DFT results

We ran PBEsol on Ta$_{\mathrm{Sc}}$ (14-fold site) in Sc$_4$Pt$_2$NiZn (space group #166) (sublattice concentration 1/16) and found that its density of states within about 0.4 eV of the Fermi level is 0.718 states/eV per atom.

We ran HISS on the (100) surface of KNa2CrO4 (space group I-42m) (5.7 Å film) and found that its largest spin moment on one atom is 0.853 μB.

We ran LDA on InFeB$_2$O$_6$ (space group #148) (remark: not the ground state) and found that its largest spin moment on one atom is 4.004 μB.

We ran r2SCAN+D3(BJ)-ATM on a neutral In vacancy (next to 9 Ag and 3 In) in Ag5In4 (space group P-1) (36-atom cell) and found that its density of states within about 0.4 eV of the Fermi level is 0.320 states/eV per atom.

We ran r2SCAN on TiCoAl$_2$ (space group #166) and found that its volume is 15 Å³ per atom.

When La$_3$YCo$_2$In$_2$ (space group #8) is calculated with vdW-DF2 (remark: doubtful: it includes the strain energy of another functional's geometry), the formation energy is -0.3 eV per atom.

We ran PBEsol on the (110) surface of CoNiSi (space group Pnma) (5.9 Å film) and found that its magnetic moment is 0.3 μB per atom.

We ran HSE06 on S substituting for P (site 2 of 3) in In4Al2P3As3 (space group Pmm2) (1 in 6) and found that its calculated widest gap near the Fermi level is 1.072 eV and its calculated gap between filled and empty levels is 0.000 eV.